Simulation summary

DFT-r2SCAN predicts that Cl on O's site in amorphous In-Zn oxide (In:Zn = 1:1) (charge +1, as a chloride ion, with Cl bonded to Zn at 2.35 Å, In at 2.54 Å, In at 2.71 Å, Zn at 2.82 Å) (remark: a learned potential made the glass) has a highest defect-mode frequency in the harmonic, fixed-host approximation of 275 cm⁻¹ and a Bader charge of that Cl of -0.65 e.